First-principles data

Within HSE, an Al vacancy (V_Al) in aluminum nitride AlN (remark: v_Al can rearrange into a lower defect) is found to have a (2-/3-) defect level above the top of the valence band of 2.85 eV and a (2-/3-) defect level below the bottom of the conduction band of 2.75 eV.
Within r²SCAN, a random alloy of AlxPd1−xF3 (x = 0.25) (space group R-3c) is found to have an average sphere-integrated spin moment magnitude per Pd atom of 0.69 Bohr magnetons and an average sphere-integrated spin moment magnitude per F atom of 0.05 Bohr magnetons.